According to DFT (r2SCAN), HfNiIr2 [No. 123] has a Drude plasma energy ħΩ_p of 5.23 eV, an rms Fermi velocity ⟨v_F²⟩^(1/2) of 4.93 ×10⁵ m/s, a product of resistivity and mean free path of 9.58 ×10⁻¹⁶ Ω m², a ħω_p,min of 4.41 eV, a maximum plasma frequency of 5.59 eV and an electrical resistivity times electron mean free path (ρ·λ) for transport along the best axis of 8.54 ×10⁻¹⁶ Ω m².
At the r²SCAN+U+rVV10 level, Cs2MoBr4Cl2 [No. 12] shows an out-of-plane hole effective mass (⊥ ab) of 1.8 m0, a hole effective mass along the a axis of 5.8 m0 and a m_h* along b of 16 m0.
According to r²SCAN+rVV10, C12H10ClIN2 [P-1] has an electron mass 19° off the ab-plane normal of 1.7 m0, a conduction-band effective mass at 13° to the b direction of 16 m0 and an electron effective mass m_e* at 21° from a of 28 m0.
At the DFT (r2SCAN) level, CaRh6SiSb3 [No. 187] shows an unscreened plasma energy of the conduction electrons of 3.06 eV, a minimum Drude plasma frequency over polarization directions of 2.94 eV, a lowest volume plasmon energy E_p of 19.24 eV, a percentage of solar radiation absorbed by an opaque slab of 47 %, a daylight transmission at 10 nm thickness of 23 % and a width of the hyperbolic region of 0.00 eV.
According to DFT (r2SCAN), WC-type zirconium monotelluride has a density of states at the Fermi level of 0.12 per eV per atom.
According to DFT (r2SCAN), Y3Sc2Mg [No. 123] has a mean Bader basin volume V_Bader of Y of 25.7 Å³, a mean Bader basin volume V_Bader of Sc of 32.4 Å³ and a mean Bader basin volume V_Bader of Mg of 30.6 Å³.
According to DFT (r2SCAN), Y4CO2N [I4/mmm] has a L* value of 58, a CIELAB a* of -4, a yellowness (b*) of 6 and a chroma in the CIE L*a*b* colour space of 7.
At the r²SCAN+rVV10 shifted to the HSE06 gap level, Li2AgAsSe4 [No. 82] shows a static refractive index n(0) of 2.53, a clamped-ion dielectric permittivity ε(∞) of 6.39, a real part of the complex refractive index at 589 nm of 3.19, an optical birefringence (λ → ∞) of 0.127, an optical anisotropy Δn (589 nm) of 0.337 and a photon energy at which the direct absorption coefficient reaches 1 μm⁻¹ of 2.00 eV.
At the r²SCAN+rVV10 level, RbCuRhCl6 [No. 5] shows a distance between the nearest copper and chlorine atoms of 2.32 angstrom, a distance between the nearest rhodium and chlorine atoms of 2.33 angstrom and a distance between the nearest rubidium and chlorine atoms of 3.22 angstrom.
According to DFT (r2SCAN), BaLaSn [No. 139] has a Ba-5d N(E_F) per eV per Ba atom of 0.24, a La-5d N(E_F) per eV per La atom of 0.77, a La-4f N(E_F) per eV per La atom of 0.084, a Sn-5s N(E_F) per eV per Sn atom of 0.007 and a Sn-5p N(E_F) per eV per Sn atom of 0.28.
At the r²SCAN+rVV10 level, C38H34N6O2 [P-1] shows a m_h* along b of 0.73 m0 and a hole effective mass m_h* at 4° from the (001) normal of 27 m0.
At the DFT (r2SCAN) level, Ba2B2O5 [P21/c] shows a shear modulus G of 20.3 GPa, a Young's modulus of 54.8 GPa, a Poisson ratio (ν) of 0.35, a density of 4.31 g/cm3, a B of 59.1 GPa and a universal anisotropy index A^U of 1.1.
According to DFT (r2SCAN), Y2RhGa3 [No. 8] has an elastic tensor component C11 of 143 GPa, an elastic tensor component C12 of 74.8 GPa, an elastic tensor component C13 of 48.8 GPa, an elastic tensor component C22 of 154 GPa, an elastic tensor component C23 of 81.9 GPa and an elastic tensor component C33 of 142 GPa.
According to DFT (r2SCAN), Ir2In2Ga [No. 72] has an unscreened plasma energy of the conduction electrons of 3.84 eV, a minimum Drude plasma frequency over polarization directions of 2.92 eV, a lowest volume plasmon energy E_p of 14.54 eV, a percentage of solar radiation absorbed by an opaque slab of 48 %, a daylight transmission at 10 nm thickness of 32 % and a width of the hyperbolic region of 0.00 eV.
According to DFT (r2SCAN), Fe3NiRh2 [No. 65] has a Drude plasma energy ħΩ_p of 5.03 eV, an rms Fermi velocity ⟨v_F²⟩^(1/2) of 3.85 ×10⁵ m/s, a product of resistivity and mean free path of 10.6 ×10⁻¹⁶ Ω m², a ħω_p,min of 4.76 eV, a maximum plasma frequency of 5.33 eV and an electrical resistivity times electron mean free path (ρ·λ) for transport along the best axis of 9.50 ×10⁻¹⁶ Ω m².
According to DFT (r2SCAN), YAg3Zn2 [P63/mmc] has a ρλ figure of merit along the worst transport axis of 11.9 ×10⁻¹⁶ Ω m².